First-principles data

At the optPBE-vdW level, substitutional Sn on the Ta site (Sn_Ta) in L12 TaCo3 (1 in 8) shows a ΔE_sub of 1.68 eV.
At the r2SCAN+D4 level, substitutional Li on the Ag site (Li_Ag) (10-fold site) in SrAg8Ga4 in P-1 (1 in 16) (remark: doubtful: it includes the strain energy of another functional's geometry) shows a ΔE_sub of -0.46 eV.
At the MS-PBEl level, Ni substituting for Co in LaIrCoSi2 in I-4m2 (1 in 5) (remark: doubtful: it includes the strain energy of another functional's geometry) shows a ΔE_sub of 0.13 eV.
According to HSE06+D3(BJ), substitutional I on the Te site (I_Te) in tetradymite (Bi2Te2S) (1 in 14) has a ΔE_sub of 0.03 eV.